formula; symmetry; case; theory; γ_surf [J/m2]
cubic GaMn2Zn; No. 225; (110) surface, d_slab = 6.2 Å; r²SCAN+rVV10; 1.53